Formula	Symmetry	Case	Functional	Remark	Migration barrier (within the (001) plane) [eV]	Upper bound on the migration barrier (in all three dimensions) [eV]	Top of the highest hop in which the guest moves (above the lowest guest-vacancy pair) [eV]
tantalum nitride TaN	P-6m2	vacancy-mediated Na diffusion, on Ta's site, paired with a vacancy of Ta	RPBE on r2SCAN geometries	not checked against measurements; a structure wasn't relaxed in its final electronic state; activation energies built on it missed their lab check	3.13	4.33	0.73